Simulation summary

According to HSE06 ΔSCF on r2SCAN+rVV10 geometries, a surface Hf atom (bonded to 6 O, and to I of the adsorbate; 1.3 Å below the adsorbate-free surface's top heavy atom) beside reacted HI (split into I (on Hf) and H (on O)) on clean monoclinic HfO2(-111) slab (adsorbed at a surface density of 0.76 × 10¹⁴ per cm²) (remark: its lab check passed, but had no case like this; other products may be lower; less sure for a transition metal in a compound) has a ΔBE(Hf 4f7/2) vs. the substrate peak of 0.02 eV. At the r2SCAN+rVV10 level, the band of the umbrella of CH3 bonded to Si (3 modes per cell) at the reacting site before the step Cl* + SiMe3* → SiMe3Cl (earlier: SiMe3Cl dissociates at its bond to Cl) on bare Ir(111) (1.0 nm² cell) (remark: such values missed their lab check in r2SCAN+rVV10) shows a harmonic wave number of the lowest-energy mode in the band of 1243 1/cm and a harmonic wavenumber of the highest mode in the band of 1255 1/cm. According to r2SCAN+rVV10, the band of the symmetric N-H stretch of weakly hydrogen-bonded NH2 bonded to Si (one mode per cell) at the reacting site before the step N-H* + B2H6 → N-B2H5* + H2 on β-Si3N4(0001) with 6.0 NH2 and 6.0 NH per nm² (1.5 nm² cell) (remark: not checked against measurements) has an infrared intensity I⊥ (per cell, field perpendicular to the surface plane) of 0.0 km/mol. At the PBE0-D3(BJ)//ωB97X-D3(BJ) level, the gas-phase dissociation MnCp(CO)2(N2) → MnCp(CO)2 + N2 (remark: not checked against measurements; the double hybrid and the other functionals disagree; a ground state's spin is unsure) shows a dissociation energy at 0 K of 0.89 eV. According to PBEsol with a finer k-mesh on r2SCAN+rVV10 geometries, a shorted metal-ferroelectric-metal structure of Pca2_1 Hf0.5Zr0.5O2(001) with Ti-terminated TiN(111) as top and bottom electrodes (8 cation planes thick, ordered alloy, rock-salt TiN strained to fit the film, abrupt single-domain model, polarization counted from cubic fluorite, with Nb in place of all the outermost cations and 1/2 O added for each outermost cation at its top interface, at the top electrode) (remark: the same calculation in r2SCAN+rVV10 missed its lab check; includes any change in the interface's bonding) has a change in the interfacial barrier EC − EF on ferroelectric switching (P away from minus toward the electrode) of 0.29 eV. At the harmonic transition-state theory on RPBE//rev-vdW-DF2 level, the reaction CCCHCHCC* → CCHCHCC* + C* on Rh(100) shows a 200 °C forward rate constant, log10(k/s⁻¹) of 1.1, a 300 °C forward rate constant, log10(k/s⁻¹) of 3.3, a 400 °C forward rate constant, log10(k/s⁻¹) of 4.9 and a log10 kb (s⁻¹ per site, unit coverages) at 300 °C of -0.1. According to r2SCAN+rVV10, wurtzite Al0.75Sc0.25N co-doped with Mg (4.17% of cation sites) and Si (4.17% of cation sites) (σ = 0, Al32Sc12Si2Mg2N48 SQS (one configuration), homogeneous P reversal, wurtzite → h-BN-like → inverted wurtzite) has a volume per cation site (TS) of 21.42 Å3, a c/a ratio at the transition state of 1.290 and a theoretical bandgap energy (at the transition state) of 2.35 eV. According to HSE06, an O atom (bonded to 1 Zn at 1.96 Å, 2 In at 2.10 to 2.16 Å and 1 Ga at 2.14 Å; 5.0 Å from the defect's centre; 6.8 Å into the amorphous In3GaZn2O8 from the interface) at an O vacancy (charge +2; 6.8 Å into the amorphous In3GaZn2O8 from the interface) in a stack of amorphous Al2O3 on amorphous In3GaZn2O8 (remark: one small model of the interface; includes a wider rearrangement of the stack; an unsure alignment) has a ground-state intrinsic atomic orbital charge q_IAO of O of -0.90 e.